First-principles data

a free-standing (100) film of 4 cation layers cut from polar orthorhombic (Pca21) ZrO2, polar axis c, with 2 H2O taken up on each face per 26 Å² cell; one-shot HSE06 on r2SCAN+rVV10 orbitals and geometries (remark: the same calculation in r2SCAN+rVV10 missed its lab check; the bare film is only metastable); energy change from the bare film (per H2O taken up, negative if favorable): -1.416 eV